First-principles data

- pristine TiN(100) compared to amorphous Si₃N₄ bearing NH₂ (4.3 nm⁻²) and NH (4.3 nm⁻²), initial uptake of (2,4-dimethylpentadienyl)(ethylcyclopentadienyl)ruthenium after the inhibitor pyridine (100 Pa; a layer with a one-molecule gap in each cell wherever it stays), P_prec = 10 Pa: transition-state theory on r2SCAN+rVV10 (no better than guessing on published processes) (remark: this method missed its lab check on sticking probabilities; first steps on ideal surfaces, not a film's selectivity; one patch of a glass that a learned potential made; the limits are for a further step that takes 1 s or no time; the slab has a lower form; this approach missed its lab check on selectivity; uptake on Si3N4 may be too low; uptake on TiN(100) may be too low) lower limit of log10 of the uptake rate on TiN(100) over that on Si3N4 (150 °C) -62.5, upper limit of log10 of the uptake rate on TiN(100) over that on Si3N4 (150 °C) -54.8